DFT results

According to DFT-r2SCAN, rhodium at the Σ3 (111)[1-10] symmetric tilt grain boundary in fcc copper (solute coverage of one atom per 0.66 nm²) (remark: not checked against measurements) has a free-surface segregation energy from a substitutional site in bulk Cu (negative if bound) (solute at its most stable site on either fracture surface) of 0.11 eV.